## HoPd2Ge in No. 62
r²SCAN results
modulus of elasticity in shear: 47.4 GPa
Young's modulus E: 127 GPa
Poisson ratio (ν): 0.34
mass density: 10.4 g/cm^3
bulk modulus B: 130 GPa
universal anisotropy index (5G_V/GR + KV/KR − 6): 0.19

## Zr4RuCu3 in No. 123
r²SCAN results
imaginary part of the dielectric constant due to interband transitions at 0.5 eV: 97
imaginary part of the dielectric constant due to interband transitions at 0.75 eV: 46
imaginary part of the dielectric constant due to interband transitions at 1 eV: 32
imaginary part of the dielectric constant due to interband transitions at 1.25 eV: 30
imaginary part of the dielectric constant due to interband transitions at 1.5 eV: 28
imaginary part of the dielectric constant due to interband transitions at 2 eV: 15

## HfZrRuIr in No. 216
r²SCAN results
unscreened Drude ħω_p: 5.49 eV
lowest plasmon energy ħω_pl: 13.96 eV
solar absorptance of an opaque sample: 45 %
visible light transmittance of a 10 nm film: 28 %
mean imaginary part of the interband dielectric function from 800 to 2500 nm: 23

## NaPdNpSe3 in No. 11
r2SCAN+rVV10 results
closest Pd–Se contact distance: 2.45 angstrom
closest Np–Se contact distance: 2.80 angstrom
closest Na–Se contact distance: 3.06 angstrom